## HfSiO4 (I4_1/amd), interstitial chlorine atom
DD-RSH-CAM results
remark: the guest may have taken a host atom's site; this charge state isn't settled
Cl–Hf nearest-neighbour bond length for charge -3: 2.39 Å